Q: What does HSE06 on r²SCAN geometries give for a Ga atom (bonded to 4 O; 3.94 Å from the defect) at interstitial H (charge -1; as H on metal; nearest metals Ga at 1.5 Å, Ga at 2.8 Å, Zn at 3.0 Å, Ga at 3.1 Å and Zn at 3.7 Å) in low-density non-crystalline InGaZnO4 (mass density 5.24 g/cm³) (remark: such values missed their lab check; a learned potential made the glass; usually not the lowest form at this charge)?
A: The ⁷¹Ga quadrupolar coupling constant C_Q is 15.0 MHz.